Within PBEsol, SnO2 (space group P6222) is found to have a computed electronic band gap of 1.7 eV. In experiments on SnO2 (rutile, P42/mnm), the band gap is 3.54 eV (298 K, direct). tetragonal Al3YLa2O9 (space group #123) (under biaxial strain of +1.5% in the (001) plane) was studied in LAK, where its computed electronic band gap equals 3.6 eV.